* V_O near the SiO₂/polar-face 4H-SiC interface (model 3), 0.8 Å deep in amorphous SiO₂ measured from interface 1, SiO₂ on the (0001) Si face of 4H-SiC, site bonded to 2 Si atoms: HISS (remark: one site in one model; the same calculation in HSE06 missed its lab check) defect level (+2/0) above EV of 4H-SiC 0.03 eV
* α-cristobalite SiO₂(101) with a single-silanol density of 4.9 nm⁻², reaction O-Ti(C5H5)(NMe2)2* + H2O → O-Ti(C5H5)(NMe2)(OH)* + HNMe2 (co-reactant's ligand exchange; following O-H* + TiCp(NMe2)3 → O-Ti(C5H5)(NMe2)2* + HNMe2; the grafted Ti is bonded to one O of the surface), simulation cell of area 1.63 nm²: HSE06-D3(BJ)//r2SCAN+rVV10 calculated HOMO–LUMO gap of the thin slab before reaction (including surface states) 4.35 eV, E_HOMO − E_vac of the slab before the reaction step -5.98 eV, lowest unoccupied eigenvalue of the slab prior to the step (E_vac = 0) -1.63 eV, calculated transition-state bandgap of the thin slab with surface states included 3.40 eV, calculated thin-slab band gap including surface states after the reaction and removal of any gaseous product 4.07 eV, ε_HOMO of the product slab relative to the vacuum level after removal of any volatile product -5.98 eV